When Al1 C8 Li1 Si7 [Cm, #8] is calculated with HSE06 hybrid DFT, the calculated energy band gap is 3.28 eV.